Calculated properties

tetragonal UAsSe in I4/mmm / GGA-PBEsol / crystal density 10.42 g/cc / mean distance to the closest neighbouring atom 2.860 Å / a 3.939 Å / c 16.10 Å / average distance from the Se site to its 5 nearest neighbors 2.906 Å [experiment: UAsSe (PbFCl type, P4/nmm): density 9.831 g/cm³ (X-ray diffraction)]